First-principles data

Compound, Symmetry, Functional, Result
Zr9SnO20, "C2/m, no. 12", "the study of doping limits (r²SCAN, against HSE06's band edges)", p-type doping limit above the valence-band top 1.15 eV
Hg4SeS3, "C2, no. 5", "the study of doping limits (r²SCAN+rVV10, against HSE06's band edges)", p-type doping limit above the valence-band top 0.11 eV; n-type doping limit below the conduction-band bottom 0.15 eV
Zn4V2O9, "P21, no. 4", "the study of doping limits (r²SCAN, against HSE06's band edges)", p-type doping limit above the valence-band top 1.48 eV
Sr2Hf7O16, R-3, "the study of doping limits (r²SCAN, against HSE06's band edges)", p-type doping limit above the valence-band top 1.22 eV; n-type doping limit below the conduction-band bottom 0.79 eV
CdBe4Te5, I-4, "the study of doping limits (r²SCAN+rVV10, against HSE06's band edges)", p-type doping limit above the valence-band top -0.71 eV; n-type doping limit below the conduction-band bottom 0.90 eV; lower doping limit -0.71 eV
lithium bismuthate, "R-3, no. 148", "the study of doping limits (r²SCAN, against HSE06's band edges)", p-type doping limit above the valence-band top 2.09 eV
Ga2AlN3, "Cmc21, no. 36", "the study of doping limits (r²SCAN, against HSE06's band edges)", p-type doping limit above the valence-band top 0.28 eV; n-type doping limit below the conduction-band bottom -0.665 eV
wurtsalt ZnZrN2, "P3m1, no. 156", "the study of doping limits (r²SCAN+rVV10, against HSE06's band edges)", p-type doping limit above the valence-band top 1.12 eV; n-type doping limit below the conduction-band bottom 1.03 eV
Ba2BiNbO6, "R-3, no. 148", "the study of doping limits (r²SCAN, against HSE06's band edges)", p-type doping limit above the valence-band top 0.43 eV
InSiTe3, "R-3, no. 148", "the study of doping limits (r²SCAN+rVV10, against HSE06's band edges)", p-type doping limit above the valence-band top 0.13 eV; n-type doping limit below the conduction-band bottom -0.248 eV
TlSrO2, "Cmmm, no. 65", "the study of doping limits (r²SCAN, against HSE06's band edges)", p-type doping limit above the valence-band top 0.73 eV
NaTiBO4, "I-4, no. 82", "the study of doping limits (r²SCAN, against HSE06's band edges)", p-type doping limit above the valence-band top 2.20 eV
Ga5SnSb3Te, "P1, no. 1", "the study of doping limits (r²SCAN+rVV10, against HSE06's band edges)", p-type doping limit above the valence-band top 0.00 eV; n-type doping limit below the conduction-band bottom 0.47 eV
Ti2Sn3O10, "P-421m, no. 113", "the study of doping limits (r²SCAN, against HSE06's band edges)", p-type doping limit above the valence-band top 1.62 eV; n-type doping limit below the conduction-band bottom -0.14 eV
AgAlTe2, I-42d, "the study of doping limits (r²SCAN+rVV10, against HSE06's band edges)", p-type doping limit above the valence-band top -0.20 eV; n-type doping limit below the conduction-band bottom 1.095 eV
CaC2-type barium peroxide, -, "the study of doping limits (r²SCAN, against HSE06's band edges)", p-type doping limit above the valence-band top 0.20 eV
Cd5TeS4, I-4, "the study of doping limits (r²SCAN+rVV10, against HSE06's band edges)", p-type doping limit above the valence-band top 0.07 eV; n-type doping limit below the conduction-band bottom -0.72 eV
Hg3TeS2, "Cc, no. 9", "the study of doping limits (r²SCAN, against HSE06's band edges)", p-type doping limit above the valence-band top 0.06 eV
ScGaO3, "C2/m, no. 12", "the study of doping limits (r²SCAN, against HSE06's band edges)", p-type doping limit above the valence-band top 0.84 eV; n-type doping limit below the conduction-band bottom 0.25 eV
beta-NaFeO2-type zinc germanium nitride, -, "the study of doping limits (r²SCAN, against HSE06's band edges)", p-type doping limit above the valence-band top 1.23 eV; n-type doping limit below the conduction-band bottom -0.02 eV
aragonite-type barium carbonate, -, "the study of doping limits (r²SCAN, against HSE06's band edges)", p-type doping limit above the valence-band top 0.26 eV
LaOSe, Cmce, "the study of doping limits (r²SCAN, against HSE06's band edges)", p-type doping limit above the valence-band top -0.78 eV
strontium metaphosphate, "P21/c, no. 14", "the study of doping limits (r²SCAN, against HSE06's band edges)", p-type doping limit above the valence-band top 1.00 eV
ZrSe2, P-3m1, "the study of doping limits (r²SCAN+rVV10, against HSE06's band edges)", p-type doping limit above the valence-band top 0.04 eV; n-type doping limit below the conduction-band bottom -1.07 eV
TiSn7O16, "Pmmm, no. 47", "the study of doping limits (r²SCAN+rVV10, against HSE06's band edges)", p-type doping limit above the valence-band top 0.84 eV; n-type doping limit below the conduction-band bottom -1.24 eV
Cu2BeSiTe4, "I-4, no. 82", "the study of doping limits (r²SCAN+rVV10, against HSE06's band edges)", p-type doping limit above the valence-band top -0.17 eV; n-type doping limit below the conduction-band bottom 0.80 eV; lower doping limit -0.17 eV
In5P3Te3, "Cm, no. 8", "the study of doping limits (r²SCAN+rVV10, against HSE06's band edges)", p-type doping limit above the valence-band top 0.83 eV; n-type doping limit below the conduction-band bottom -0.39 eV
Mg5CdS6, "P31m, no. 157", "the study of doping limits (r²SCAN+rVV10, against HSE06's band edges)", p-type doping limit above the valence-band top 0.34 eV; n-type doping limit below the conduction-band bottom 0.13 eV
K2ZrTe3, P21/m, "the study of doping limits (r²SCAN, against HSE06's band edges)", p-type doping limit above the valence-band top -0.17 eV; n-type doping limit below the conduction-band bottom -0.39 eV
Ag2MgSiS4, "Pc, no. 7", "the study of doping limits (r²SCAN, against HSE06's band edges)", p-type doping limit above the valence-band top 0.50 eV; n-type doping limit below the conduction-band bottom 1.52 eV
Hg4Cd6SnSe12, "P-42m, no. 111", "the study of doping limits (r²SCAN+rVV10, against HSE06's band edges)", p-type doping limit above the valence-band top 0.55 eV; n-type doping limit below the conduction-band bottom -0.42 eV
Al4C2SeS, Pc, "the study of doping limits (r²SCAN, against HSE06's band edges)", p-type doping limit above the valence-band top 1.00 eV; n-type doping limit below the conduction-band bottom 0.19 eV